Within PBEsol, B diffusion along the Σ7 (321)[-111] symmetric tilt grain boundary in bcc W (remark: the same calculation in r2SCAN missed its lab check) is found to have a segregation energy relative to the most stable site in bulk W (negative = favourable) of -3.49 eV.